We ran r²SCAN on HSE06 geometries on interstitial nickel (Ni(i)) in alpha-GaN (q = +1, S = 1/2, approximate Cs symmetry) and found that its net unpaired spin on all gallium atoms combined is 0.01 electrons, its net unpaired spin on all nitrogen atoms combined is 0.20 electrons and its net unpaired spin on all nickel atoms combined is 0.79 electrons. We ran DFT-HSE06 on a lithium-for-zinc substitution (Li(Zn)) in InGaZnO4 (space group P2/m, monoclinic) (Ga and Zn ordered in rows, charge +1, spin 1, about C1 symmetry) and found that its net unpaired spin on all gallium atoms combined is -0.04 electrons, its net unpaired spin on all indium atoms combined is -0.01 electrons, its net unpaired spin on all lithium atoms combined is -0.01 electrons, its net unpaired spin on all oxygen atoms combined is 2.04 electrons and its net unpaired spin on all zinc atoms combined is 0.01 electrons.